{"formula": "Br₂Cs₂MnO₆V₂ (010) surface", "sg": "No. 35", "case": "outermost layer O, subsurface Cs, from the bulk band edges", "xc": "HSE06", "electron affinity (EA) [eV]": 2.55}
{"formula": "TbPt4In", "sg": "F-43m", "case": "(111) surface, ending in half a plane of In over Pt", "xc": "r2SCAN", "workfunction [eV]": 4.15}
{"formula": "Ca2Mg5Si8O22F2", "sg": "C2/m", "case": "(100) surface, ending in 2 O over 5 O, 4 Si and 4 O", "xc": "r2SCAN", "E − E_VBM of occupied surface states [eV]": 1.66, "unoccupied surface-state position below the conduction band edge [eV]": 0.18, "azimuthally averaged tensile surface stress [N/m]": -0.4}
{"formula": "BiCuO₈W₂", "sg": "No. 2", "case": "nitrogen-on-oxygen substitution (N_O), most favourable growth environment for this defect, position 2i, (x, y, z) = (0.46, 0.3, 0.52)", "xc": "r²SCAN with HSE06 band edges", "remark": "further charges may be stable", "formation energy in the 0 charge state with the Fermi level at the valence band maximum [eV]": 3.02, "formation energy in the -1 charge state with the Fermi level at the valence band maximum [eV]": 3.59}
{"formula": "scheelite-type strontium chromate", "case": "chromium vacancy defect (Vac_Cr), defect formation energy minimized over growth conditions", "xc": "r²SCAN with HSE06 band edges", "formation energy ΔEf with the Fermi level at the center of the bandgap [eV]": 3.94}
{"formula": "BaMnO₆SrW (111) surface", "sg": "No. 216", "case": "outermost layer half a layer of Mn, subsurface BaO₃, from the bulk band edges", "xc": "HSE06", "ionization energy [eV]": 3.75}
{"formula": "YbMo6S8", "sg": "R-3", "case": "(01-12) surface, ending in S over half a plane of S and Mo", "xc": "r2SCAN", "surface energy per unit area [J m-2]": 0.68}
{"formula": "cubic yttrium oxide", "sg": "No. 206", "case": "oxygen-germanium pair (Oᵢ–Ge_Y)", "xc": "HSE06", "remark": "the host may rearrange around Ge_Y–O_i(+3)", "association energy for Ge_Y• + Oᵢ•• ⇌ (Ge_Y–Oᵢ)••• (energy released on pairing) [eV]": 0.53}
{"formula": "Al₆Fe (110) surface", "sg": "No. 63", "case": "outermost layer Al, subsurface 2 Al", "xc": "r2SCAN", "perpendicular relaxation of the outermost aluminum atoms away from the slab's central plane [angstrom]": -0.22}
{"formula": "monoclinic ZrO2", "sg": "P21/c", "case": "Hf on Zr's site next to a vacancy of Zr", "xc": "PBE0", "remark": "the host may rearrange around Hf_Zr–v_Zr(0); Hf_Zr–v_Zr can rearrange into a lower defect; the host may rearrange around v_Zr(0); v_Zr can rearrange into a lower defect", "association energy for Hf_Zr× + Vac_Zr× ⇌ (Hf_Zr–Vac_Zr)× (energy released on pairing) [eV]": 0.01}
{"formula": "AlB2-type zirconium diboride (10-11) surface", "sg": "No. 191", "case": "outermost layer B, subsurface Zr", "xc": "r2SCAN", "azimuthally averaged tensile surface stress [N/m]": 2.8}
{"formula": "AgAs₃Rb₂Se₆", "sg": "No. 14", "case": "selenium interstitial (Seᵢ), defect formation energy minimized over growth conditions", "xc": "r²SCAN+rVV10 with HSE06 band edges", "remark": "further charges may be stable", "formation energy ΔEf with the Fermi level at the center of the bandgap [eV]": 0.81}
{"formula": "Ba2LaBiO6", "sg": "C2/m", "case": "Bi on La's site", "xc": "HSE06", "remark": "further charges may be stable", "(2+/0) CTL above the VBM [eV]": 1.65, "(2+/0) CTL below the CBM [eV]": 1.85}
{"formula": "Mg13Al14", "sg": "Im-3m", "case": "(211) surface, ending in Al over Mg2Al2", "xc": "r2SCAN", "perpendicular relaxation of the outermost aluminum atoms away from the slab's central plane [angstrom]": -0.81}
{"formula": "CsF₄Ti (001) surface", "sg": "No. 129", "case": "outermost layer half a layer of Cs, subsurface Cs", "xc": "r²SCAN+U", "local magnetic moment of the topmost Ti atoms [Bohr magnetons]": 0.69}
{"formula": "C₁₄H₁₄Cl₂N₄Zn", "sg": "No. 4", "case": "fluorine-on-chlorine substitution (F_Cl), Wyckoff position 2a at (0.08, 0.18, 0.37), chemical potentials set by the host's decomposition phases", "xc": "r²SCAN+rVV10 with HSE06 band edges", "formation energy in the 0 charge state with the Fermi level at the valence band maximum [eV]": 0.28}
{"formula": "Pd5GaP", "sg": "P4/mmm", "case": "(100) surface, ending in Pd2Ga over Pd3P", "xc": "r2SCAN", "workfunction [eV]": 4.30}
{"formula": "Cu₂HgSiSe₃.₅₈₃S₀.₄₁₇", "sg": "No. 31", "case": "statistically disordered mixed crystal", "xc": "HSE06", "computed band gap bowing parameter [eV]": 0.02}
{"formula": "HgIn₄P₄S", "sg": "No. 160", "case": "phosphorus-on-sulfur antisite (P_S)", "xc": "DD-RSH-CAM", "(+/-) CTL above the VBM [eV]": 0.32, "(+/-) CTL below the CBM [eV]": 0.92}
{"formula": "BrIn₂S", "sg": "No. 12", "xc": "r²SCAN+rVV10", "layer thickness z_max − z_min from atomic coordinates [angstrom]": 8.59, "basal spacing of the crystal [angstrom]": 10.62, "shortest interlayer contact [angstrom]": 3.52}
{"formula": "Ba2AgSi3", "sg": "Fddd", "case": "Sb on Si's site, site 16f at 0.12 0.47 0.12", "xc": "HSE06", "(+/0) CTL above the VBM [eV]": 0.16, "(+/0) CTL below the CBM [eV]": 0.01}
{"formula": "AlCo₂Si₂", "sg": "No. 164", "case": "dilute limit of P doping", "xc": "r2SCAN", "remark": "it replaces Al", "ΔH_sol at saturation [eV]": 1.22, "change in volume on solute incorporation [Å³ per solute atom]": -2.5}
{"formula": "AgFe(SeO3)2", "sg": "Pna21", "case": "(100) surface, ending in O over O, Se, O and Ag, from the bulk band edges", "xc": "r²SCAN+U", "ionization energy [eV]": 8.97}
{"formula": "CdTe₁₋ₓSeₓ (x = 0.743)", "sg": "No. 216", "case": "statistically disordered mixed crystal", "xc": "r²SCAN+rVV10", "mean nearest-neighbour Cd–Te distance [angstrom]": 2.80, "mean nearest-neighbour Cd–Se distance [angstrom]": 2.65}